First-principles data

1. PtCu4 (110) surface (I4/mmm), slab thickness = 3.9 Å: r2SCAN average nearest-neighbor distance 2.439 Å, vertical distance between the film's topmost and bottommost nuclei 1.968 Å, shortest nearest-neighbor distance 2.396 Å